We ran r2SCAN on Pt3Ga5Ge [P3m1, trigonal] and found that its bulk modulus B is 129 GPa.